r²SCAN + Boltzmann transport with a constant mean free path run on cubic Li2Ca (Fd-3m), r2SCAN-relaxed structure (remark: not checked against measurements) finished: [ρ(B) − ρ(0)]/ρ(0) (orbital, B ⊥ J, mean of three axes, Bλ = 100 T nm) = 3.9 %, [ρ(B) − ρ(0)]/ρ(0) (orbital, B ⊥ J, mean of three axes, Bλ = 1000 T nm) = 70 %, longitudinal Lorentz-force magnetoresistance Δρ/ρ_0 (three-axis mean, B × mean free path = 100 T nm) = 2.4 %, longitudinal Lorentz-force magnetoresistance Δρ/ρ_0 (three-axis mean, B × mean free path = 1000 T nm) = 35 %
HSE06 + Boltzmann transport with a constant mean free path run on tetragonal YNi2Si2 (I4/mmm), r2SCAN-relaxed structure (remark: not checked against measurements) finished: [ρ(B) − ρ(0)]/ρ(0) (orbital, B ⊥ J, mean of three axes, Bλ = 100 T nm) = 0.88 %, [ρ(B) − ρ(0)]/ρ(0) (orbital, B ⊥ J, mean of three axes, Bλ = 1000 T nm) = 21 %, longitudinal Lorentz-force magnetoresistance Δρ/ρ_0 (three-axis mean, B × mean free path = 100 T nm) = 0.45 %, longitudinal Lorentz-force magnetoresistance Δρ/ρ_0 (three-axis mean, B × mean free path = 1000 T nm) = 11 %